First-principles data

Within DFT-HSE06, the (010) surface of MgZn3SSe3 in Cm (10.0 Å film) is found to have a mean distance to the nearest neighbour of 2.387 Å, a distance between the film's outermost nuclei of 8.418 Å and a shortest distance between two atoms of 2.253 Å. the HfZr₂N(112̄0) surface in #166 (8.0 Å thin film) was studied in DFT-r2SCAN, where its mean distance to the nearest neighbour equals 2.396 Å, its distance between the film's outermost nuclei equals 6.393 Å and its shortest distance between two atoms equals 2.085 Å.